DFT (r2SCAN) run on Zr5Al2C3 (R-3m), neutral Al vacancy, under aluminum-rich conditions finished: defect formation energy = 2.31 eV
r2SCAN+rVV10 run on Ba2Ag2Te3 (C2/m) finished: bulk elastic modulus = 38 GPa